Relaxed structures from a DFT study of W substituting for Ti at the coincidence interface of C54 TiSi2(001) with Si-terminated 3C-SiC(111)

They can include metastable forms and reference structures, such as a clean host or a free molecule. Learned potentials proposed many of the starting structures, and made any amorphous part.

A slab (C28Si70Ti20W, net moment 1 μB), relaxed in r2SCAN with the first 23 atoms held:
119
Lattice="7.1153 4.1324 0 -7.1577 4.1324 0 0 0 36.32" pbc="T T F"
Si 2.013 2.316 14.02
Si -1.06 2.913 13.993
Si 0.956 5.28 13.977
Si -2.12 5.855 14.02
Si -0.066 8.226 14.012
Si -4.133 3.515 14.056
Si 4.022 4.667 14.057
C -3.802 5.279 14.547
C 0.277 1.771 14.618
C -0.731 4.649 14.614
C -2.76 2.281 14.693
C 5.426 3.492 14.686
C 2.333 4.121 14.692
C 1.263 7.054 14.693
Ti -1.344 1.059 16.422
Si 0.933 2.021 16.514
Si -1.376 4.418 16.481
Ti 0.907 5.341 16.52
Si -3.173 2.805 16.6
Si 2.775 3.618 16.587
Si -6.112 3.726 16.58
Si -1.448 6.82 16.588
Ti -3.806 5.271 16.728
Si 2.006 2.319 6.503
Si -1.057 2.916 6.505
Si -4.112 3.499 6.5
Si 4.035 4.677 6.502
Si 0.969 5.273 6.504
Si -2.089 5.854 6.5
Si -0.062 8.226 6.503
C 0.304 1.733 7.104
C -2.753 2.316 7.103
C 5.397 3.494 7.098
C 2.332 4.092 7.1
C -0.728 4.682 7.11
C -3.79 5.272 7.102
C 1.302 7.046 7.101
Si 0.304 1.729 9.001
Si -2.756 2.318 8.999
Si 5.394 3.498 8.995
Si 2.332 4.09 8.998
Si -0.733 4.682 9.003
Si -3.791 5.273 8.999
Si 1.302 7.044 9
C -1.395 1.134 9.617
C 3.696 2.912 9.617
C 0.629 3.503 9.615
C -2.432 4.092 9.619
C -5.487 4.682 9.622
C 2.664 5.857 9.62
C -0.396 6.454 9.615
Si -1.398 1.135 11.507
Si 3.695 2.909 11.511
Si 0.625 3.494 11.501
Si -2.439 4.093 11.512
Si -5.484 4.684 11.516
Si 2.671 5.859 11.512
Si -0.405 6.46 11.501
C 1.986 2.336 12.121
C -1.083 2.905 12.113
C -4.131 3.482 12.143
C 0.964 5.272 12.117
C -2.089 5.87 12.121
C -0.07 8.229 12.126
C 4.029 4.672 12.152
Ti -0.232 3.2 18.56
Si -0.168 0.463 18.718
Si -2.614 1.71 18.679
Ti -4.901 3.175 18.684
Ti 4.453 3.217 18.676
Si 2.183 4.671 18.694
Si -0.291 5.939 18.739
Si 2.098 1.776 18.829
Si -2.563 4.629 18.829
Si -0.264 1.813 20.805
Ti -2.601 3.164 20.846
Si -0.193 4.578 20.809
Ti 2.145 3.23 20.858
Si -4.974 4.563 20.863
Si 4.58 4.579 20.857
Si 2.085 5.943 20.861
Si -2.635 5.968 20.861
Ti -0.246 7.332 20.865
Ti 0.965 1.133 22.968
Si -1.368 2.542 22.975
Si 3.367 2.515 22.967
Si -3.824 3.861 22.979
Si 0.912 3.867 22.989
Si 5.682 3.873 22.976
Ti -1.423 5.251 22.968
Ti 3.337 5.27 22.982
Si 0.987 6.648 22.989
Ti -1.396 1.126 25.099
Si -3.76 2.53 25.121
Si 0.991 2.532 25.101
Si -6.203 3.856 25.104
Si -1.475 3.87 25.13
Si 3.262 3.859 25.067
Ti -3.796 5.272 25.101
Ti 0.926 5.265 25.145
Si -1.35 6.654 25.09
W 4.515 3.204 27.124
Si -0.139 0.523 27.224
Si -2.622 1.739 27.247
Si 2.189 4.575 27.244
Si 2.158 1.801 27.254
Ti -4.976 3.201 27.303
Ti -0.222 3.184 27.271
Si -2.649 4.607 27.301
Si -0.342 5.924 27.284
Si 0.302 7.376 29.19
Si -4.367 4.822 29.348
Si 2.38 5.764 29.34
Ti -2.495 3.056 29.371
Ti 2.185 3.191 29.39
Si 4.593 4.481 29.412
Ti -1.984 6.05 29.405
Si -0.154 1.801 29.489
Si -0.139 4.198 29.75

A slab (C28Si70Ti20W, net moment 1 μB), relaxed in r2SCAN with the first 23 atoms held:
119
Lattice="7.1153 4.1324 0 -7.1577 4.1324 0 0 0 36.32" pbc="T T F"
Si 2.013 2.316 14.02
Si -1.06 2.913 13.993
Si 0.956 5.28 13.977
Si -2.12 5.855 14.02
Si -0.066 8.226 14.012
Si -4.133 3.515 14.056
Si 4.022 4.667 14.057
C -3.802 5.279 14.547
C 0.277 1.771 14.618
C -0.731 4.649 14.614
C -2.76 2.281 14.693
C 5.426 3.492 14.686
C 2.333 4.121 14.692
C 1.263 7.054 14.693
Ti -1.344 1.059 16.422
Si 0.933 2.021 16.514
Si -1.376 4.418 16.481
Ti 0.907 5.341 16.52
Si -3.173 2.805 16.6
Si 2.775 3.618 16.587
Si -6.112 3.726 16.58
Si -1.448 6.82 16.588
Ti -3.806 5.271 16.728
Si 2.006 2.318 6.502
Si -1.057 2.916 6.505
Si -4.112 3.499 6.5
Si 4.035 4.677 6.502
Si 0.969 5.273 6.504
Si -2.089 5.854 6.5
Si -0.062 8.226 6.504
C 0.304 1.733 7.103
C -2.753 2.316 7.103
C 5.397 3.494 7.098
C 2.332 4.092 7.1
C -0.728 4.682 7.111
C -3.79 5.271 7.102
C 1.302 7.046 7.101
Si 0.304 1.729 9.001
Si -2.756 2.318 8.999
Si 5.394 3.498 8.995
Si 2.331 4.09 8.998
Si -0.733 4.682 9.003
Si -3.791 5.273 8.999
Si 1.302 7.044 9
C -1.395 1.134 9.617
C 3.695 2.912 9.617
C 0.629 3.503 9.615
C -2.433 4.091 9.619
C -5.487 4.682 9.622
C 2.664 5.857 9.62
C -0.396 6.454 9.615
Si -1.398 1.135 11.507
Si 3.695 2.909 11.511
Si 0.625 3.494 11.501
Si -2.439 4.093 11.512
Si -5.484 4.684 11.516
Si 2.671 5.859 11.512
Si -0.405 6.46 11.501
C 1.986 2.336 12.121
C -1.083 2.905 12.113
C -4.131 3.482 12.143
C 0.964 5.272 12.117
C -2.089 5.87 12.121
C -0.07 8.229 12.126
C 4.029 4.672 12.152
Ti -0.231 3.202 18.559
Si -0.165 0.464 18.717
Si -2.612 1.714 18.68
Ti -4.9 3.179 18.683
Ti 4.454 3.22 18.679
Si 2.185 4.674 18.693
Si -0.289 5.941 18.739
Si 2.099 1.777 18.827
Si -2.562 4.631 18.831
Si -0.264 1.813 20.804
Si -0.193 4.58 20.807
Ti -2.601 3.167 20.852
Ti 2.147 3.232 20.853
Si -4.974 4.567 20.861
Si 4.579 4.584 20.862
Si 2.087 5.944 20.855
Si -2.638 5.971 20.864
Ti -0.246 7.335 20.864
Ti 0.969 1.139 22.97
Si -1.36 2.536 22.978
Si 3.364 2.53 22.973
Si -3.825 3.876 22.98
Si 0.915 3.866 22.975
Si 5.675 3.87 22.977
Ti -1.418 5.253 22.968
Ti 3.327 5.268 22.987
Si 0.986 6.649 22.977
Ti -1.407 1.119 25.108
Si -3.714 2.538 25.118
Si 0.972 2.541 25.103
Si -6.243 3.85 25.09
Si -1.467 3.858 25.121
Si 3.3 3.876 25.091
Ti -3.79 5.272 25.104
Ti 0.932 5.266 25.119
Si -1.383 6.651 25.098
Si -0.096 0.566 27.188
Si 2.103 1.806 27.219
Ti 4.465 3.124 27.186
W -4.969 3.23 27.247
Si -2.6 1.733 27.255
Ti -0.236 3.218 27.309
Si -2.615 4.569 27.283
Si 2.128 4.605 27.26
Si -0.308 5.929 27.253
Si 0.294 7.429 29.157
Si -4.244 4.855 29.255
Ti -2.43 3.006 29.391
Ti 2.243 3.206 29.358
Si 4.613 4.494 29.389
Si 2.397 5.829 29.371
Ti -1.804 5.916 29.363
Si -0.088 1.732 29.47
Si -0.063 4.082 29.875

A slab (C28Si70Ti20W, net moment 1 μB), relaxed in r2SCAN with the first 23 atoms held:
119
Lattice="7.1153 4.1324 0 -7.1577 4.1324 0 0 0 36.32" pbc="T T F"
Si 2.013 2.316 14.02
Si -1.06 2.913 13.993
Si 0.956 5.28 13.977
Si -2.12 5.855 14.02
Si -0.066 8.226 14.012
Si -4.133 3.515 14.056
Si 4.022 4.667 14.057
C -3.802 5.279 14.547
C 0.277 1.771 14.618
C -0.731 4.649 14.614
C -2.76 2.281 14.693
C 5.426 3.492 14.686
C 2.333 4.121 14.692
C 1.263 7.054 14.693
Ti -1.344 1.059 16.422
Si 0.933 2.021 16.514
Si -1.376 4.418 16.481
Ti 0.907 5.341 16.52
Si -3.173 2.805 16.6
Si 2.775 3.618 16.587
Si -6.112 3.726 16.58
Si -1.448 6.82 16.588
Ti -3.806 5.271 16.728
Si 2.006 2.318 6.502
Si -1.057 2.916 6.505
Si -4.112 3.499 6.5
Si 4.035 4.677 6.502
Si 0.969 5.273 6.504
Si -2.089 5.854 6.5
Si -0.063 8.226 6.504
C 0.304 1.733 7.104
C -2.753 2.316 7.103
C 5.397 3.494 7.098
C 2.332 4.092 7.1
C -0.728 4.682 7.11
C -3.79 5.271 7.102
C 1.302 7.046 7.101
Si 0.304 1.729 9.001
Si -2.756 2.318 8.999
Si 5.394 3.498 8.995
Si 2.331 4.09 8.998
Si -0.733 4.682 9.003
Si -3.792 5.273 8.999
Si 1.302 7.043 9
C -1.395 1.134 9.616
C 3.695 2.912 9.617
C 0.629 3.502 9.615
C -2.433 4.091 9.619
C -5.487 4.682 9.622
C 2.664 5.857 9.62
C -0.396 6.454 9.615
Si -1.398 1.134 11.507
Si 3.695 2.909 11.511
Si 0.625 3.494 11.501
Si -2.439 4.093 11.512
Si -5.484 4.683 11.516
Si 2.671 5.859 11.512
Si -0.405 6.46 11.501
C 1.986 2.336 12.121
C -1.083 2.905 12.113
C -4.131 3.482 12.143
C 0.964 5.272 12.117
C -2.089 5.87 12.121
C -0.07 8.229 12.126
C 4.029 4.672 12.152
Ti -0.231 3.202 18.559
Si -0.166 0.465 18.717
Si -2.612 1.712 18.68
Ti -4.9 3.177 18.683
Ti 4.455 3.22 18.679
Si 2.184 4.674 18.694
Si -0.289 5.939 18.739
Si 2.099 1.776 18.829
Si -2.562 4.631 18.831
Si -0.267 1.813 20.804
Ti -2.601 3.167 20.85
Si -0.195 4.579 20.808
Ti 2.146 3.23 20.855
Si -4.973 4.564 20.863
Si 4.58 4.583 20.864
Si 2.089 5.943 20.858
Si -2.637 5.97 20.866
Ti -0.247 7.334 20.862
Ti 0.966 1.135 22.971
Si -1.367 2.542 22.979
Si 3.359 2.521 22.975
Si -3.826 3.864 22.984
Si 0.919 3.868 22.979
Si 5.686 3.868 22.978
Ti -1.419 5.256 22.975
Ti 3.332 5.27 22.992
Si 0.988 6.66 22.977
Ti -1.409 1.123 25.096
Si -3.753 2.54 25.142
Si 0.976 2.539 25.099
Si -6.204 3.845 25.103
Si -1.478 3.859 25.127
Si 3.323 3.863 25.087
Ti -3.783 5.266 25.1
Ti 0.928 5.271 25.109
Si -1.387 6.65 25.122
Si -0.098 0.578 27.171
Si 2.091 1.729 27.195
Ti 4.478 3.142 27.22
Si 2.123 4.598 27.179
Si -2.592 1.739 27.261
Ti -4.974 3.183 27.326
Ti -0.241 3.188 27.284
Si -2.607 4.577 27.311
Si -0.337 5.877 27.286
Si 0.142 7.475 29.122
W 2.234 3.17 29.16
Si -4.202 4.885 29.317
Si 2.494 5.696 29.29
Ti -2.419 2.984 29.418
Si -0.016 1.802 29.505
Ti -1.89 5.972 29.464
Si 4.535 4.408 29.595
Si -0.031 4.192 29.781

A slab (C28Si70Ti20W, net moment 7 μB), relaxed in r2SCAN with the first 23 atoms held:
119
Lattice="7.1153 4.1324 0 -7.1577 4.1324 0 0 0 36.32" pbc="T T F"
Si 2.013 2.316 14.02
Si -1.06 2.913 13.993
Si 0.956 5.28 13.977
Si -2.12 5.855 14.02
Si -0.066 8.226 14.012
Si -4.133 3.515 14.056
Si 4.022 4.667 14.057
C -3.802 5.279 14.547
C 0.277 1.771 14.618
C -0.731 4.649 14.614
C -2.76 2.281 14.693
C 5.426 3.492 14.686
C 2.333 4.121 14.692
C 1.263 7.054 14.693
Ti -1.344 1.059 16.422
Si 0.933 2.021 16.514
Si -1.376 4.418 16.481
Ti 0.907 5.341 16.52
Si -3.173 2.805 16.6
Si 2.775 3.618 16.587
Si -6.112 3.726 16.58
Si -1.448 6.82 16.588
Ti -3.806 5.271 16.728
Si 2.005 2.319 6.498
Si -1.055 2.909 6.5
Si -4.116 3.5 6.498
Si 4.033 4.68 6.498
Si 0.972 5.271 6.499
Si -2.091 5.861 6.495
Si -0.061 8.222 6.5
C 0.308 1.728 7.106
C -2.753 2.319 7.104
C 5.396 3.499 7.101
C 2.334 4.09 7.103
C -0.728 4.681 7.102
C -3.789 5.272 7.103
C 1.303 7.042 7.106
Si 0.305 1.727 9.002
Si -2.756 2.319 9
Si 5.394 3.5 8.997
Si 2.332 4.089 8.999
Si -0.733 4.682 8.998
Si -3.791 5.273 9
Si 1.302 7.042 9.002
C -1.395 1.135 9.618
C 3.696 2.912 9.618
C 0.629 3.503 9.614
C -2.432 4.092 9.618
C -5.486 4.681 9.623
C 2.665 5.856 9.621
C -0.397 6.454 9.614
Si -1.398 1.135 11.507
Si 3.695 2.909 11.511
Si 0.625 3.495 11.5
Si -2.438 4.093 11.511
Si -5.484 4.683 11.517
Si 2.671 5.859 11.512
Si -0.405 6.46 11.5
C 1.986 2.336 12.121
C -1.083 2.905 12.113
C -4.13 3.482 12.143
C 0.964 5.272 12.117
C -2.089 5.87 12.121
C -0.07 8.229 12.125
C 4.029 4.672 12.152
Ti -0.234 3.199 18.56
Si -0.168 0.461 18.718
Si -2.615 1.708 18.679
Ti -4.902 3.174 18.684
Ti 4.452 3.216 18.677
Si 2.182 4.67 18.694
Si -0.291 5.937 18.739
Si 2.098 1.775 18.829
Si -2.563 4.627 18.829
Si -0.267 1.81 20.805
Ti -2.604 3.162 20.847
Si -0.195 4.576 20.809
Ti 2.142 3.228 20.858
Si -4.977 4.561 20.863
Si 4.577 4.577 20.857
Si 2.082 5.941 20.861
Si -2.638 5.966 20.861
Ti -0.249 7.33 20.865
Ti 0.962 1.13 22.969
Si -1.371 2.539 22.976
Si 3.363 2.512 22.967
Si -3.828 3.857 22.979
Si 0.908 3.864 22.99
Si 5.678 3.869 22.976
Ti -1.427 5.247 22.968
Ti 3.333 5.266 22.981
Si 0.984 6.645 22.99
Ti -1.401 1.122 25.1
Si -3.765 2.526 25.12
Si 0.986 2.528 25.102
Si -6.209 3.853 25.105
Si -1.48 3.867 25.131
Si 3.256 3.856 25.067
Ti -3.801 5.269 25.101
Ti 0.92 5.262 25.146
Si -1.355 6.65 25.09
W 4.508 3.2 27.123
Si -0.144 0.516 27.226
Si -2.627 1.736 27.247
Si 2.184 4.574 27.246
Si 2.153 1.796 27.254
Ti -4.981 3.197 27.303
Ti -0.226 3.18 27.273
Si -2.653 4.604 27.301
Si -0.347 5.924 27.285
Si 0.304 7.368 29.197
Si -4.373 4.817 29.348
Si 2.375 5.763 29.343
Ti -2.499 3.053 29.372
Ti 2.182 3.187 29.391
Si 4.589 4.478 29.411
Ti -1.988 6.048 29.403
Si -0.157 1.796 29.489
Si -0.145 4.192 29.753

A slab (C28Si70Ti20W, net moment 6.5 μB), relaxed in r2SCAN with the first 23 atoms held:
119
Lattice="7.1153 4.1324 0 -7.1577 4.1324 0 0 0 36.32" pbc="T T F"
Si 2.013 2.316 14.02
Si -1.06 2.913 13.993
Si 0.956 5.28 13.977
Si -2.12 5.855 14.02
Si -0.066 8.226 14.012
Si -4.133 3.515 14.056
Si 4.022 4.667 14.057
C -3.802 5.279 14.547
C 0.277 1.771 14.618
C -0.731 4.649 14.614
C -2.76 2.281 14.693
C 5.426 3.492 14.686
C 2.333 4.121 14.692
C 1.263 7.054 14.693
Ti -1.344 1.059 16.422
Si 0.933 2.021 16.514
Si -1.376 4.418 16.481
Ti 0.907 5.341 16.52
Si -3.173 2.805 16.6
Si 2.775 3.618 16.587
Si -6.112 3.726 16.58
Si -1.448 6.82 16.588
Ti -3.806 5.271 16.728
Si 2.005 2.319 6.498
Si -1.055 2.909 6.5
Si -4.116 3.5 6.498
Si 4.033 4.681 6.498
Si 0.972 5.271 6.499
Si -2.091 5.861 6.495
Si -0.061 8.222 6.5
C 0.308 1.728 7.106
C -2.754 2.319 7.104
C 5.396 3.499 7.101
C 2.334 4.09 7.103
C -0.728 4.681 7.102
C -3.789 5.272 7.103
C 1.303 7.042 7.106
Si 0.305 1.727 9.002
Si -2.756 2.319 9
Si 5.394 3.499 8.997
Si 2.332 4.089 8.999
Si -0.733 4.682 8.998
Si -3.791 5.272 9
Si 1.302 7.042 9.002
C -1.395 1.135 9.618
C 3.696 2.911 9.618
C 0.629 3.503 9.614
C -2.432 4.092 9.618
C -5.486 4.681 9.623
C 2.665 5.856 9.621
C -0.397 6.453 9.614
Si -1.398 1.135 11.507
Si 3.695 2.909 11.511
Si 0.625 3.494 11.5
Si -2.438 4.093 11.511
Si -5.484 4.683 11.517
Si 2.671 5.859 11.512
Si -0.405 6.46 11.5
C 1.986 2.336 12.121
C -1.083 2.905 12.113
C -4.13 3.482 12.143
C 0.964 5.272 12.117
C -2.089 5.87 12.121
C -0.07 8.229 12.125
C 4.029 4.672 12.152
Ti -0.23 3.203 18.556
Si -0.165 0.467 18.716
Si -2.612 1.713 18.68
Ti -4.9 3.178 18.684
Ti 4.455 3.22 18.681
Si 2.185 4.674 18.693
Si -0.288 5.941 18.738
Si 2.1 1.779 18.828
Si -2.561 4.63 18.83
Si -0.264 1.814 20.799
Si -0.193 4.581 20.805
Ti -2.597 3.167 20.851
Ti 2.149 3.231 20.856
Si -4.97 4.566 20.862
Si 4.583 4.585 20.863
Si 2.092 5.943 20.858
Si -2.632 5.969 20.866
Ti -0.244 7.336 20.859
Ti 0.965 1.134 22.966
Si -1.359 2.543 22.976
Si 3.368 2.52 22.973
Si -3.825 3.87 22.984
Si 0.917 3.874 22.976
Si 5.689 3.865 22.975
Ti -1.412 5.258 22.976
Ti 3.337 5.274 22.989
Si 0.991 6.658 22.972
Ti -1.414 1.133 25.088
Si -3.767 2.548 25.13
Si 1.04 2.543 25.079
Si -6.2 3.853 25.1
Si -1.519 3.857 25.123
Si 3.328 3.862 25.081
Ti -3.788 5.273 25.11
Ti 0.931 5.269 25.12
Si -1.379 6.648 25.119
Si -0.106 0.59 27.145
Si -2.59 1.768 27.246
Si 2.134 1.786 27.225
W -0.209 3.18 27.202
Ti 4.523 3.173 27.224
Si 2.131 4.537 27.189
Ti -4.993 3.196 27.34
Si -2.618 4.614 27.319
Si -0.36 5.826 27.313
Si 0.044 7.511 29.072
Ti 2.172 3.202 29.34
Si -4.299 4.9 29.324
Si 2.359 5.692 29.259
Ti -2.53 3.044 29.354
Si -0.166 1.875 29.466
Si 4.587 4.52 29.513
Ti -2.022 6.069 29.536
Si -0.162 4.264 29.642
